According to HSE06 ΔSCF on r²SCAN geometries, an O atom (neighbours Ga at 1.82 Å (which has 4 O), Ga at 1.84 Å (5 O), Ga at 2.34 Å (4 O); 2.8 Å from the defect) at an O vacancy (charge 0; the missing O was bonded to 3 Ga; nearest metals Ga at 1.7 Å, Ga at 1.7 Å, Ga at 2.1 Å, Ga at 3.1 Å and Ga at 3.2 Å) in amorphous Ga2O3 (remark: not checked against measurements; a learned potential made the glass) has an O 1s chemical shift in binding energy, referenced to the average of all O sites in the defect-free film of -0.85 eV. According to LDA, polar orthorhombic (Pca21) HfO2 with La on 6.25% of the cation sites and compensating vacancies on 1.56% of the O sites ((111) film at -1% biaxial strain, one quasi-random Hf30La2O63 cell, uniform polarization reversal through the tetragonal structure) (remark: not checked against measurements; the tetragonal structure is distorted) has an energy barrier for polarization reversal of 77.1 meV per formula unit, a reaction energy of polarization switching, E_final − E_initial, without dopant rearrangement of 48.0 meV per formula unit and a c-axis spontaneous polarization, half the polarization change on switching of 51.2 μC/cm². According to r²SCAN on HSE06 geometries, manganese substituting for tin (MnSn) in rutile SnO2 (charge -1, spin 2, about C2h symmetry, nucleus: Sn with 6 O at 2.00 to 2.08 Å, 3.71 Å from the atom with the most spin, mean of 2 alike) (remark: rough, as it's sensitive to the k-mesh; the isotropic part lacks core polarization) has an isotropic ¹¹⁹Sn hyperfine coupling constant A_iso of -38.6 MHz and an anisotropic part (A∥ − a)/2 of the ¹¹⁹Sn hyperfine interaction of -1.10 MHz. At the HSE06 level, lanthanum substituting for hafnium next to zirconium substituting for hafnium (LaHf–ZrHf) in monoclinic HfO2 [P2_1/c, no. 14] (charge +1, spin 1, about C1 symmetry, nucleus: La with 7 O at 2.31 to 2.42 Å, part of the defect, 2.34 Å from the atom with the most spin) (remark: the isotropic part lacks core polarization) shows a smallest-magnitude principal value of the ¹³⁹La hyperfine tensor of 59.2 MHz, a lanthanum-139 principal hyperfine constant A_2 (second largest in magnitude) of 97.5 MHz and an eigenvalue of the ¹³⁹La hyperfine interaction tensor with the largest absolute value of 124 MHz. At the rev-vdW-DF2 level, substitutional Ru on the Si site 0.5 Å below the Si/Ti-terminated C54-TiSi2(131) surface (unit cell with a < b < c, Ru leaves the site during geometry optimization) (remark: this method missed its lab check on pure metals; a host atom moved far off its site) shows a substitutional formation energy E_form (Ru supplied by solid ruthenium, Si removed to solid silicon) of 0.42 eV and a segregation energy relative to the equivalent site 4.6 Å below the surface (negative if this site is favored) of -1.00 eV. At the harmonic transition-state theory on r²SCAN+rVV10//rev-vdW-DF2 level, the MoBr4* → MoBr3* + Br* step on Si-terminated Mo3Si(110) at a CH3 precoverage of 7.4 nm⁻² (A = 1.35 nm²) (remark: the same calculation in rev-vdW-DF2 missed its lab check on clean surfaces' barriers; the layer has a lower arrangement that the search missed; the barrier may be far too high, as the top wasn't joined to the reactant; no saddle, as the path falls straight to the products; may be too fast, as any rise to the separated fragments isn't counted) shows a base-10 logarithm of the forward reaction rate constant in s⁻¹ at 200 °C of 1.5, a base-10 logarithm of the forward reaction rate constant in s⁻¹ at 300 °C of 2.9 and a base-10 logarithm of the forward reaction rate constant in s⁻¹ at 400 °C of 3.8. At the PBEsol on HSE06 geometries level, nitrogen substituting for oxygen next to titanium substituting for magnesium (NO–TiMg) in rock-salt MgO (charge 0, spin 1/2, about C4v symmetry, nucleus: Ti with 1 N at 1.89 Å and 5 O at 2.13 to 2.20 Å, part of the defect and with the most spin) (remark: transition-metal guests' couplings missed their lab check; the orbital term is left out, and may be large) shows a dipolar hyperfine constant T for ⁴⁷Ti (A∥ = a_iso + 2T) of 15.2 MHz. According to harmonic transition-state theory on r²SCAN+rVV10//rev-vdW-DF2, CH3CH2I(ads) → CH3CHI(ads) + H(ads) on acetylacetonate-covered Mo(110) (2.3 ligands/nm²) (1.75 nm² cell, acac: acetylacetonate) (remark: the same calculation in rev-vdW-DF2 missed its lab check on clean surfaces' barriers; an adsorbed state may be short-lived; the layer has a lower arrangement that the search missed) has a log10 of the reverse reaction rate per site in s⁻¹ at unit coverages and 300 °C of 3.6. At the r²SCAN with HSE06 band edges level, B on Se's site in zinc-blende ZnSe [F-43m] (in the growth that favours it most, with chemical potentials relative to the elements of 0 eV for B and -1.7 eV for Se) (remark: not checked against measurements) shows a formation energy (charge +3, Fermi level at VBM) of 2.29 eV and a formation energy (charge +2, Fermi level at VBM) of 3.10 eV. According to HISS, manganese substituting for boron (MnB) in zinc-blende BN (total magnetization (μB): 4 for q = 0, 5 for q = -1) (remark: such values missed their lab check) has a relaxation energy in charge state 0, from the equilibrium geometry of charge state -1 of 0.60 eV, a Huang–Rhys factor for lattice relaxation after the charge-state change -1 → 0, evaluated in charge state 0 of 5.7, a ħω_eff, charge state q = 0, along the 0/-1 configuration coordinate of 95 meV, a relaxation energy in charge state -1, from the equilibrium geometry of charge state 0 of 0.65 eV, a Huang–Rhys factor for lattice relaxation after the charge-state change 0 → -1, evaluated in charge state -1 of 6.0 and a ħω_eff, charge state q = -1, along the 0/-1 configuration coordinate of 99 meV. According to LAK on r²SCAN geometries, a Ga atom (bonded to 4 O; 3.43 Å from the defect) at an O vacancy with one H 2.0 Å away (charge -1; as H on metal; the missing O was bonded to 1 In and 2 Ga; the metals nearest to the vacant site are In at 1.5 Å, Ga at 2.0 Å, Ga at 2.6 Å, Zn at 3.3 Å and Ga at 3.4 Å) in amorphous mixed oxide of indium, gallium and zinc in the atomic proportions 2:3:1 (remark: such values missed their lab check; a learned potential made the glass; it may ionize in a larger cell; metals trap two of the electrons, and in HSE06 such forms are almost never as stable as charge +1) has a C_Q (e²qQ/h) of ⁷¹Ga of 9.6 MHz. According to r2SCAN, the Si-site vacancy in the interface region of SiO2 on a 4H-SiC(1-100) substrate (4H-SiC side of interface 2, 0.2 Å deep, C_3O_1 site) (remark: one site in one model; a metastable level in HSE06; a broken-symmetry spin state; the same calculation in HSE06 missed its lab check) has a (-1/-2) charge transition level above the VBM of 4H-SiC of 1.81 eV. According to harmonic transition-state theory on r²SCAN+rVV10//rev-vdW-DF2, CH3CH2OH* → CH3CHOH* + H* on Rh(111) already carrying 9.9 × 10¹⁴ F adatoms/cm² (A = 1.01 nm²) (remark: the same calculation in rev-vdW-DF2 missed its lab check on clean surfaces' barriers; the slab's lower magnetic state isn't used) has a base-10 logarithm of the forward reaction rate constant in s⁻¹ at 200 °C of 4.8, a base-10 logarithm of the forward reaction rate constant in s⁻¹ at 300 °C of 6.1 and a base-10 logarithm of the forward reaction rate constant in s⁻¹ at 400 °C of 7.1. According to HSE06, interstitial tantalum (Ta_i) in rhombohedral Bi2Te3 (remark: a lower state may be missing; a charge may not be stable; a further charge may be stable; this method missed its lab check) has a highest stable charge state of 5 e. At the DD-PBE0 on HSE06 geometries level, silver substituting for titanium (AgTi) in rutile (TiO2) (charge 0, spin 1/2, about D2h symmetry) (remark: this charge is never the stable one) shows a N↑ − N↓ summed over all Ag atoms of 0.38 electrons, a N↑ − N↓ summed over all O atoms of 0.53 electrons and a N↑ − N↓ summed over all Ti atoms of 0.10 electrons. According to r²SCAN+rVV10, a surface Ga atom (bonded to 2 As, and to O of the adsorbate; 0.8 Å below the adsorbate-free surface's top heavy atom) beside adsorbed atomic O on bare In0.5Ga0.5As(110) surface (at a coverage of 0.69/nm²) (remark: the alloy is an ordered stand-in; a bond of the surface opens) has a shortest Ga–As bond length of 2.38 Å, a Ga-As bond length (max) of 2.39 Å and a Ga–O(ads) bond length of 1.81 Å. At the rev-vdW-DF2 level, the band of the antisymmetric C-H stretch of CH3 bonded to C (the lower in wavenumber of 2 such; one mode per cell) at the reacting site after the step O-MoCl4* + BEt3 → O-MoEtCl3* + BEt2Cl (earlier: MoCl5 binds at O-H and loses Cl as HCl) on low-cristobalite SiO2(101) (single-silanol coverage: 4.9 nm⁻²) (simulation cell of 1.6 nm²) (remark: such values missed their lab check in r2SCAN+rVV10; the product may have lower forms) shows a harmonic frequency of 2966 cm⁻¹. According to PBEsol on HSE06 geometries, gallium substituting for silicon next to magnesium substituting for silicon (GaSi–MgSi) in 4H-SiC [P6_3mc, no. 186] (4H polytype, charge -1, spin 1, on the hexagonal site of Si and the quasi-cubic site of Si, about C1 symmetry, nucleus: Ga with 4 C at 1.98 to 1.99 Å, part of the defect, 1.98 Å from the atom with the most spin) (remark: the ground state is unsure) has a ⁶⁹Ga quadrupolar coupling constant C_Q of 6.38 MHz and a spin-up minus spin-down electron count in the atom's Voronoi cell of 0.010 electrons. At the HSE06 level, Si self-diffusion along the Σ5 (001) twist grain boundary in diamond-cubic Si (charge 0) (remark: not checked against measurements; not relaxed in its magnetic state) shows a change in diffusion activation energy from bulk to boundary (direction of lowest activation energy) of -0.95 eV. At the r2SCAN level, interstitial Li near the interface of HfO2/SiO2 on Si(001) (model 2) (2.3 Å into the amorphous SiO2 from interface 3, the second interface of SiO2 with HfO2, bonded to 2 O at charge +1) (remark: one site in one model; shallow levels aren't counted) shows a stable charge state throughout the Si band gap of 1 e. At the r²SCAN ΔSCF level, a Ga atom (with a share of the trapped electrons; neighbours O at 1.87, 1.99, 2.00 and 2.07 Å; nearest metal Ga at 2.47 Å; 2.6 Å from the defect) at interstitial H (charge -1; as a hydroxyl; nearest metals Zn at 2.4 Å, In at 2.6 Å, Ga at 2.6 Å, Ga at 2.6 Å and Zn at 2.7 Å) in amorphous mixed oxide of indium, gallium and zinc in the atomic proportions 1:3:6 (remark: not checked against measurements; a learned potential made the glass; metals trap two of the electrons, and in HSE06 such forms are almost never as stable as charge +1; without the cell's charged background, about 0.2 eV higher per unit of positive charge) shows a Ga 2p chemical shift in binding energy, referenced to the average of all Ga sites in the defect-free film of -0.36 eV. At the ωB97M-V/C-PCM//B3LYP-D4 level, the reaction TaO(OH)2-OTaO(OH)2 + HO2⁻ (aq, Ta-O cleavage, anion O-O bond kept, Ta2O5 cluster model) (3 extra explicit H2O, [etchant] = 1 M, incoming ligand coordinates to the metal first) (remark: this method missed its lab check; the change with temperature is unreliable; the metal has fewer neighbors than in many solids, so may react far more easily than its film; the metal may hold too few waters; ωB97M-V's barriers on metals are below measured ones; forms with a further bridge, which can be much lower, were left out) shows a base-10 logarithm of the per-bond Eyring rate in s⁻¹ at 80 °C and an etchant concentration of 1 mol L⁻¹ of 0.8. At the r2SCAN level, one impact of a neutral 25 eV He atom on bare W(100) surface (normal incidence, aim line 1.16 Å off one topmost W and 1.63 Å off a second topmost W, 0 K) (remark: not checked against measurements; a longer run might end differently; one trajectory, not a mean) shows a post-impact energy change, relaxed slab holding the He plus departed species at rest, referenced to the pristine slab plus free projectile of 5.71 eV. At the ωB97M-V/SMD//B3LYP-D4 level, the aqueous oxidation of the Si-H bond of Si(OH)3-H by peracetic acid with HF (extra explicit H2O: 3, etchant: 1 M and preassociated, oxidation: multistep) (remark: this method missed its lab check) shows a ΔE_elec of the reactant complex vs. separated reactants of -41.7 kJ/mol, an E_el(TS1) − E_el(separated reactants) for Si–O bond formation with 2 H transfers of 11.1 kJ/mol, an electronic energy of INT (adduct) relative to infinitely separated reactants of -3.3 kJ/mol, a SCF energy of TS2 relative to the separated reactants, H-O bond making with Si-H and O-O bond rupture of 40.2 kJ/mol and a product complex (PC) electronic energy relative to infinitely separated reactants of -520.3 kJ/mol. According to r2SCAN, a Ga atom (with a share of the trapped electrons; neighbours O at 1.83, 1.94 and 1.94 Å; nearest metal Ga at 2.41 Å; 3.44 Å from the defect) at interstitial H (charge -1; as a hydroxyl; nearest metals Ga at 2.3 Å, Zn at 2.6 Å, Zn at 2.7 Å, Ga at 2.7 Å and Ga at 3.4 Å) in amorphous Ga-Zn-O with Ga:Zn = 1:5 (remark: not checked against measurements; a learned potential made the glass; metals trap two of the electrons, and in HSE06 such forms are almost never as stable as charge +1; without the cell's charged background, about 0.2 eV higher per unit of positive charge; with the core hole its sign may differ) has a Ga 1s XPS binding energy shift (initial-state approximation) referenced to the mean of all Ga sites in the defect-free film of -0.11 eV and a Ga 1s binding energy shift without final-state effects, relative to the same atom in the absence of the defect of -0.41 eV. At the LC-ωPBE-D3(BJ)/SMD//B3LYP-D4 level, the wet-etch step in which HF and H3O⁺ in water jointly break the Zr-O bond of the ZrO2 cluster model ZrF3-OZr(OH)3 (reactants plus 3 explicit H2O, preformed etchant complex conc. 1 M, incoming group attaches to the metal first) (remark: this method missed its lab check; the change with temperature is unreliable; the metal has fewer neighbors than in many solids, so may react far more easily than its film; the metal may hold too few waters; ωB97M-V's barriers on metals are below measured ones; forms with a further bridge, which can be much lower, were left out) shows a log10 of the pseudo-first-order Eyring rate constant per bond in s⁻¹ at 80 °C and 1 mol/L preassociated etchant of 6.4. At the optB88-vdW on rev-vdW-DF2 geometries level, an ordered monolayer of the phosphonic acid C11H23O3P (R-PO(OH)2 → RPO3H* + H*, R = undec-10-enyl, H* on a surface anion) on bare AlN(10-10) surface (packing density 2.59 molecules/nm², 2 per supercell) (remark: this kind of calculation missed its lab check; such changes were mostly too negative; protons moved, so the layer isn't quite the equation's product) shows a work function change upon coating (vacuum level shift, no band bending) of 0.96 eV. At the rev-vdW-DF2 level, iPr-amd adsorbed on Al-terminated NiAl(100) (iPr-amd: N,N'-diisopropylacetamidinate) shows a total net Bader charge summed over the adsorbate atoms of -1.09 e, an adsorbate-induced work function change, one adsorbate per 1.49 nm² of -0.88 eV and a highest harmonic vibrational frequency of the adsorbate of 3131 cm⁻¹. According to RPBE//rev-vdW-DF2, the reaction Pt(CH3)(Cp)* → Pt(Cp)* + CH3* on Pt(111) (remark: this method puts whole depositions too far uphill; an adsorbate's ring lies on the surface, and has nearly left its metal) has a surface reaction energy ΔE, each adsorbate in its own cell of -0.65 eV. At the DD-RSH-CAM level, silver substituting for lithium (AgLi) in LiNbO3-type LiTaO3 (remark: a charge may not be stable) shows a zero-phonon line for electron capture in charge state +1 of 4.29 eV, a lattice relaxation energy for electron capture by the +1 charge state of 1.51 eV, an average phonon energy ⟨ħω⟩ for electron trapping at a defect of charge +1 of 57 meV, a lower-bound Huang-Rhys factor for capture of an electron by the defect with charge +1 of 26.3, a classical activation energy for non-radiative electron capture by a centre of charge +1 of 1.28 eV and a peak photon energy emitted if electron capture by the +1 charge state is radiative of 2.78 eV. According to rev-vdW-DF2//r²SCAN+rVV10, the removal of one surface atom as NH3(g) on GaN(10-10) (one OH per top Ga, one H per top N) after HF adsorption of 2.0 nm⁻² (cell area 0.99 nm²) (remark: not checked against measurements; a rebuilt layer, which a real surface needn't reach; an upper bound) has a removal energy at the easiest site found, with any ligands taken from the surface of 0.80 eV. At the transition-state theory on r²SCAN+rVV10 level, the reaction F* + H* → HF(g) (recombinative desorption) at the two atoms of one dimer (Ge-F and Ge-H) on otherwise clean Ge(001)-2×1 (2.56 nm² cell) (remark: this method missed its lab check on barriers) shows a log10 of the rate constant in s⁻¹ at 300 °C of -1.2, a log10 of the rate constant in s⁻¹ at 400 °C of 0.9 and a log10 of the rate constant in s⁻¹ at 500 °C of 2.5.